LiNaPb2Cl6 (#146), R3 site ordering, fraction of unlike pairs = 12%
functional: PBE0
remark: doubtful: it includes the strain energy of another functional's geometry
relative energy taking the R3 atomic ordering with 100% unlike-species pairs as zero: 28.85 meV/atom

LiSc2BiO6 (#146), R3 site ordering, fraction of unlike pairs = 25%
functional: r²SCAN+D3(BJ)
relative energy taking the R3 atomic ordering with 100% unlike-species pairs as zero: -17.13 meV/atom

Na2ScInCl6 (#146), R3 site ordering, fraction of unlike pairs = 38%
functional: r²SCAN
remark: doubtful: it includes the strain energy of another functional's geometry
relative energy taking the R3 atomic ordering with 100% unlike-species pairs as zero: 6.634 meV/atom

Al2PbZrO6 (#146), R3 site ordering, fraction of unlike pairs = 23%
functional: r²SCAN+rVV10
remark: doubtful: it includes the strain energy of another functional's geometry
relative energy taking the R3 atomic ordering with 100% unlike-species pairs as zero: 80.02 meV/atom

KScBi2O6 (#146), R3 site ordering, fraction of unlike pairs = 25%
functional: RPA@r²SCAN
relative energy taking the R3 atomic ordering with 100% unlike-species pairs as zero: -44.60 meV/atom

KYIn2Cl6 (R3), R3 order with 60% unlike pairs
functional: r²SCAN
remark: doubtful: a label or description may not fit the structure that was computed
relative energy taking the R3 atomic ordering with 100% unlike-species pairs as zero: 10.37 meV/atom

NaLiTa2O6 (#146), R3 site ordering, fraction of unlike pairs = 46%
functional: SevenNet-l3i5+D3(BJ) (machine-learned potential)
relative energy taking the R3 atomic ordering with 100% unlike-species pairs as zero: 21.70 meV/atom

NaLu2NbO6 (#146), R3 site ordering, fraction of unlike pairs = 12%
functional: MS-B86bl
remark: doubtful: it includes the strain energy of another functional's geometry
relative energy taking the R3 atomic ordering with 100% unlike-species pairs as zero: 115.4 meV/atom

Na2MgHgF6 (#146), R3 site ordering, fraction of unlike pairs = 77%
functional: rMS-RPBEl
remark: doubtful: it includes the strain energy of another functional's geometry
relative energy taking the R3 atomic ordering with 100% unlike-species pairs as zero: -2.116 meV/atom

ScTi2VO6 (#146), R3 site ordering, fraction of unlike pairs = 25%
functional: PBEsol
remark: doubtful
relative energy taking the R3 atomic ordering with 100% unlike-species pairs as zero: -7.072 meV/atom

Mg2AgO6I (#146), R3 site ordering, fraction of unlike pairs = 25%
functional: vdW-DF-cx
remark: doubtful: it includes the strain energy of another functional's geometry
relative energy taking the R3 atomic ordering with 100% unlike-species pairs as zero: 44.93 meV/atom

NaBi2TaO6 (#146), R3 site ordering, fraction of unlike pairs = 29%
functional: r²SCAN-L
remark: doubtful: it includes the strain energy of another functional's geometry
relative energy taking the R3 atomic ordering with 100% unlike-species pairs as zero: 37.78 meV/atom